CoC4O4·4H2O (space group C2/c) by r2SCAN+U+rVV10 => bulk over shear modulus 2.95, longitudinal sound speed 4.67 km/s, transverse sound speed 2.26 km/s, mean sound speed 2.54 km/s, Debye temperature 362 K, minimum lattice thermal conductivity 1.2 W/(m K)